Calculated properties

DFT-PBEsol predicts that SnTi₃ [Pm3̄m] has a DOS near EF (about ±0.4 eV) of 1.474 states/eV per atom.
PBEsol+DMFT gives MnIr [Pmma] (remark: not the ground state) a calculated bandgap energy of 0.00 eV.
DFT-PBEsol predicts that TiNbVW [F-43m] has a θD^el of 302.8 K.
DFT-r2SCAN gives Al₄PAs₃ [Amm2] (at 6 gigapascals) a wavenumber of the lowest-lying optical phonon at the Brillouin zone centre (negative if imaginary) of 70.79 cm^-1, an orientation-averaged phonon thermal conductivity at 300 K of 60.53 W m⁻¹ K⁻¹ and a mean phonon thermal conductivity κph at 300 K, excluding phonon-isotope scattering of 60.53 W m⁻¹ K⁻¹.
DFT-r2SCAN gives InGa3N2As2 [P3m1] an a-axis lattice constant of 3.648 Å, a lattice parameter c of 12.32 Å, a density ρ of 5.868 g/cm³ and an average nearest-neighbor distance ⟨dNN⟩ of 2.160 Å.
DFT-PBEsol gives Cd₄MgSe₅ [I4̄] an elastic modulus C13 of 45.11 GPa, an elastic modulus C33 of 62.47 GPa, an elastic modulus C44 of 22.18 GPa, an isotropic Poisson ratio (VRH) of 0.364, an isotropic aggregate VP of 3.698 km/s and a polycrystalline shear wave velocity of 1.710 km/s.
DFT-PBEsol predicts that InAgAuPt [P4₂/mmc] (remark: without LO-TO splitting) has a highest optical phonon frequency at Γ of 169 cm^-1.
HSE12s+SOC gives AlTa [P6̄m2] a DOS near EF (about ±0.2 eV) of 0.333 states/eV per atom and a mean Fermi speed of 6.805 10⁵ m/s.
DFT-PBEsol gives MoTa₃ [P4/mmm] a mean atomic volume of 17.0 Å3/atom.
DFT-PBEsol gives Zr₆CN₅ [P4/mmm] a room-temperature resistivity of 13.9 μΩ-cm.
SevenNet-0 (machine-learned potential) predicts that WAl₆O₁₂ [R3̄] has an elastic modulus C44 of 127.4 GPa, an isotropic Poisson ratio (VRH) of 0.290, an isotropic aggregate VP of 8.224 km/s, a polycrystalline shear wave velocity of 4.476 km/s and a θD^el of 707.1 K.
sX-LDA gives NO₂ [P1̄] (at 2 gigapascals) a calculated direct band gap of 3.971 eV.